| compound | case | theory | remark | Bader charge of the reacting O atom at the transition state [e] | Bader charge of the reacting Si atom at the transition state [e] | Bader charge of the reacting C atom at the transition state [e] |
|---|---|---|---|---|---|---|
| amorphous SiO2 film surface carrying 4.1 fluorine atoms per nm² | etch step (*O)SiF3 + CF3(g) → *OCF3 + SiF3(g) (CF3• breaking the last Si-O back bond, from the O side; once the site has reacted with 1 HF), initial bond lengths at one Si site: Si–F 1.56, 1.56, 1.57 Å, Si–O 1.60 Å, cell area 1.45 nm² | r²SCAN+rVV10 | one patch of a glass that a learned potential made; one site of one small amorphous model; the surface is metastable, as it has a lower form | -1.53 | 3.06 | 2.32 |